DFT results

NiPt6Co2 (Fmmm, #69) | GGA-PBEsol | density of states within about 0.4 eV of the Fermi level 1.130 states/eV per atom | spin polarisation near the Fermi level -39.25 % | largest spin moment on one atom 2.048 μB
Ga6P2As3Sb (Pmm2), In substituting for Ga (site 1 of 4), 1 in 12 | r²SCAN | substitution energy 0.33 eV
Ga2Sc5Te (Fmmm, #69), neutral missing Ga atom (v_Ga), 32-atom supercell, referenced to the pure elements | DFT-LDA (remark: doubtful: it includes the strain energy of another functional's geometry) | formation energy 2.67 eV
AgCoRu6 (P4/mmm, #123), neutral missing Co atom (v_Co), supercell size: 32 atoms | GGA-PBEsol | density of states within about 0.4 eV of the Fermi level 1.421 states/eV per atom
BeZnSiGeAs4 (C2) | GGA-PBEsol | mean electron effective mass 0.33 electron masses
Mn4SnSb3 (P-6m2), neutral Sb-on-Mn antisite (next to 2 Mn, 3 Sb and 3 Sn), 32-atom cell, from the pure elements | SevenNet-0 (machine-learned potential) | formation energy 0.73 eV
Au6La (C2/c, #15) | r2SCAN+SOC | density of states within about 0.4 eV of the Fermi level 0.377 states/eV per atom
Zn6CuZr2, (0001)-cut slab, around 11 Å in thickness, indices relative to the ordered structure's axes | HSE | work function 4.39 eV
ScSi2NbO8 (I-4, #82), neutral F interstitial (F_i), 48-atom supercell, referenced to the pure elements | GGA-PBEsol | formation energy 1.79 eV
Sc9Mg3O2 (P-3m1, #164), Ca substituting for Mg (Ca_Mg) (site 2 of 2), 1/6 substitution | GGA-PBEsol | density of states within about 0.4 eV of the Fermi level 1.103 states/eV per atom
La4AgIn (P4/mmm), (110) surface, 8.3 Å film | HSEsol (remark: doubtful: it includes the strain energy of another functional's geometry) | surface energy 0.77 J/m²
NaCoNi2O6 (C2/m) | GGA-PBEsol | shear modulus (Hill average) 39.76 GPa | Young's modulus (Hill average) 101.0 GPa | Poisson's ratio (Hill average) 0.270 | longitudinal speed of sound in a polycrystal 5.397 km/s | transverse speed of sound in a polycrystal 3.030 km/s
ordered In0.75Ga0.25Bi (P-43m, #215), Sn substituting for Ga (Sn_Ga), 1/4 substitution | SG4 (remark: doubtful: it includes the strain energy of another functional's geometry) | substitution energy -0.21 eV
211 MAX phase AlTi2C, Ir substituting for Al (Ir_Al), dopant: Ir, 25% | r²SCAN | density of states within about 0.4 eV of the Fermi level 0.446 states/eV per atom
Pb7S2Se5 (C2/m, #12), I substituting for S (I_S), 1/6 substitution | r²SCAN | substitution energy 0.69 eV
Co2YB2C (I4/mmm, #139) | GGA-PBEsol | density of states within about 0.4 eV of the Fermi level 0.799 states/eV per atom